DFT results

Q: What does r²SCAN give for Pt2Ge [P63/mmc]?
A: The E_f is -0.21 eV atom⁻¹.

Task: estimate the DFT-LDA result for ZnSe [P63/mmc].
Answer: E_f -0.38 eV atom⁻¹
As measured, ZnSe (F-43m) has a formation enthalpy of -163 kJ/mol (298 K).

Q: What does DFT-LDA give for In₂GaPSb₂ [P3m1]?
A: The E_f is -0.12 eV atom⁻¹.

Task: estimate the revPBE result for Ru₃Ga₄ [C2/m] (remark: doubtful: it includes the strain energy of another functional's geometry).
Answer: E_f 0.00 eV atom⁻¹

Q: What does GGA-PBEsol give for CoPdGe [P4/nmm]?
A: The E_f is -0.36 eV atom⁻¹.

Task: estimate the PET-OMat-S (machine-learned potential) result for PbCd₃Se₂Te₂ [R3m].
Answer: E_f -0.39 eV atom⁻¹

Task: estimate the GGA-PBE result for CuSbS₂ [C2/c].
Answer: E_f -0.22 eV atom⁻¹
As measured, CuSbS2 (Pnma) has a formation enthalpy of -0.308 eV/atom (298 K, EMF).

Q: What does DFT-LDA give for Sn₃CuO₄ [P4mm] (remark: doubtful)?
A: The E_f is -1.33 eV atom⁻¹.